Computed values

Within HSE, Al2CaAs2 in R-3m, rhombohedral is found to have a calculated band gap of 0.74 eV.